## amorphous InGaZnO4 generated with a cooling rate of 270 K/ps, Ga atom (with a share of the trapped electrons; neighbours O at 1.85, 1.98, 2.02 and 2.20 Å; nearest metal In at 2.74 Å; 1.72 Å from the defect) at an O vacancy (charge 0; the missing O was bonded to 1 In, 2 Ga and 1 Zn; nearest metals In at 1.2 Å, Ga at 1.7 Å, Ga at 2.3 Å, Zn at 2.6 Å and In at 3.6 Å)
HSE06 on r²SCAN geometries results
remark: such values missed their lab check; a learned potential made the glass
C_Q(⁷¹Ga): -20.8 MHz
asymmetry ηQ of the quadrupole coupling tensor: 0.22